tetragonal La2Ni4InGa3 [P-4m2, tetragonal], point defect Ga_Ni^0 (site 2 of 3), cell size N_atoms = 30; MS1; DOS within ~0.4 eV of E_F: 0.701 states/eV per atom
orthorhombic Nb2WMo4 [Fmm2, orthorhombic], (100)-oriented surface, 7.9 Å thick film; HISS; WF: 3.7 eV